Calculated properties

formula  symmetry  case  theory  remark  mean electron mass [electron masses]
alpha-PbF2  Pnma  -  PBEsol  -  0.87
HfS3  P21/m  +4.5% biaxial strain in the (001) plane  PBE+D3(BJ)  -  0.64
TiSiO4  P2/c  -  MS2  doubtful  2.23
ordered Mg$_{0.25}$Zn$_{0.75}$O  No. 25  -  SCAN  -  0.24
ordered W$_{0.5}$Mo$_{0.5}$Se$_{2}$  No. 59  +1% (010) biaxial strain, out-of-plane dimension fixed  PBE  doubtful: the k-points may have missed a band edge, or a crossing of bands  0.80
PbCaZr2O6  P4/mmm  -  r2SCAN  -  0.70
ordered Hf$_{0.75}$Zr$_{0.25}$O$_{2}$  No. 121  under uniaxial strain of -1% in the [001] direction  PW91  -  0.80
Y$_{2}$InN$_{3}$  No. 139  -  RPBE  doubtful  0.29
Si$_{2}$GeO$_{6}$  No. 21  under uniaxial strain of +1.6% in the [100] direction  PBE  -  0.54
ordered CdS$_{0.875}$Se$_{0.125}$  No. 156  -  PBE  -  0.12
HfO2  C2/m  -  LAK  -  2.45
Sc$_{2}$In$_{2}$Al$_{3}$N$_{7}$  No. 8  -  PW91  doubtful  0.62
ordered Ga$_{0.75}$Al$_{0.25}$P$_{0.75}$As$_{0.25}$  No. 8  +3% (001) biaxial strain, out-of-plane dimension fixed  PBE  -  0.08
MgZn$_{2}$O$_{3}$  No. 8  uniaxial strain ∥ [100]: +2.4%, transverse dimensions constant  LDA  -  0.20
AlNbO4  P-4m2  at 10 GPa  optB86b-vdW  doubtful  0.73
ordered Ga$_{0.125}$Al$_{0.875}$P  No. 6  under uniaxial strain of +2% in the [010] direction  PBEsol  -  0.32